* beta-gallia, complex of a substitutional lithium impurity at the gallium site and a substitutional calcium impurity at the gallium site: HSE06 transition level above valence band (0/-1) 1.65 eV, transition level below conduction band (0/-1) 2.54 eV, transition level above valence band (-1/-2) 2.20 eV, transition level below conduction band (-1/-2) 1.99 eV, transition level above valence band (-2/-3) 2.60 eV, transition level below conduction band (-2/-3) 1.59 eV
* β-thorium(IV) chloride, interstitial thorium: DD-RSH-CAM (remark: further charges may be stable; From another starting structure this defect rearranged the whole cell, so a lower form exists, its energies are upper limits, and its levels may be wrong) transition level above valence band (+4/+3) 3.26 eV, transition level below conduction band (+4/+3) 3.51 eV, transition level above valence band (+3/+2) 3.75 eV, transition level below conduction band (+3/+2) 3.02 eV, transition level above valence band (+2/+1) 5.16 eV, transition level below conduction band (+2/+1) 1.61 eV